DFT results

Ir₂In₃, (0001) slab, ca. 11 Å thick
functional: HSE06 hybrid DFT
calculated energy band gap: 0.00 eV

NbSe5 [Cmcm], sheet, 2 layers
functional: rVV10
D(E) averaged from about 0.2 eV below to about 0.2 eV above E_F: 0.381 states/eV per atom

CaCdO₂ [P4/mmm, tetragonal]
functional: r2SCAN meta-GGA
D(E) averaged from about 0.4 eV below to about 0.4 eV above E_F: 0.065 states/eV per atom

Y₂Hf₃Zn₂ [R3m, rhombohedral], Ga incorporated on the Zn sublattice (next to 4 Hf, 4 Y and 3 Zn), 1 of 8 replaced
functional: DFT (PBEsol)
D(E) averaged from about 0.4 eV below to about 0.4 eV above E_F: 0.711 states/eV per atom

L12 MnPd3 [Pm-3m], (111) surface, 4.4 Å film
functional: HSE06 hybrid DFT
remark: doubtful: it includes the strain energy of another functional's geometry
surface energy γ: 1.33 J/m^2

Ti5In2Sb [I4/mmm], (100) surface, 4.1 Å film
functional: DFT (PBEsol)
D(E) averaged from about 0.2 eV below to about 0.2 eV above E_F: 1.141 states/eV per atom

Zr₃Fe₂Au [P4/mmm, tetragonal], (101) facet, film 8.9 angstroms in thickness
functional: DFT (PBEsol)
electron work function: 3.90 eV

Nb₆CP₂ [C2/m, monoclinic], neutral Nb vacancy (3-fold site), 27-atom cell, chemical potentials of the pure elements
functional: r2SCAN meta-GGA
formation energy E_f: 3.13 eV

LaCuNiGe₂ [I-4m2, tetragonal], (100) facet, film 6.3 angstroms in thickness
functional: r2SCAN meta-GGA
average nearest-neighbor distance ⟨d_NN⟩: 2.505 angstrom
slab thickness between the outermost nuclei: 4.512 angstrom
smallest interatomic separation: 2.304 angstrom

Fe₃PtNi₄ [I4/mmm, tetragonal]
functional: r2SCAN meta-GGA
D(E) averaged from about 0.4 eV below to about 0.4 eV above E_F: 0.612 states/eV per atom
spin polarization near the Fermi level: -56.30 %
maximum spin magnetic moment on a single atom: 3.138 Bohr magnetons

MgZn₃Se₄ [P-43m, cubic], neutral Zn vacancy, 32-atom host supercell
functional: HSE06 hybrid DFT
remark: doubtful
total magnetic moment per cell: 0.250 Bohr magnetons
maximum spin magnetic moment on a single atom: 0.034 Bohr magnetons

Ba₂MgZn₃Ga₄ [P-4m2, tetragonal], neutral Ga vacancy (site 1 of 3), 30-atom host supercell
functional: r2SCAN+SOC
D(E) averaged from about 0.4 eV below to about 0.4 eV above E_F: 0.483 states/eV per atom

Mg3Y3IrCuZn [P3], neutral C interstitial, 27-atom cell, from the pure elements
functional: HSE06 hybrid DFT
remark: doubtful: it includes the strain energy of another functional's geometry
formation energy E_f: 0.86 eV

LaIrAl, (010) slab, ~8 Å thick, indexed on the ordered crystal's axes
functional: vdW-DF-cx
electron work function: 2.74 eV

NiCuAl₂ [P4/mmm, tetragonal], (110) facet, film 6.1 angstroms in thickness
functional: SCAN+rVV10
remark: doubtful: it includes the strain energy of another functional's geometry
surface energy γ: 1.76 J/m^2

Sc₄Pt₂AgZn [R-3m, rhombohedral]
functional: SevenNet-0 (machine-learned potential)
E_f: -0.85 eV per atom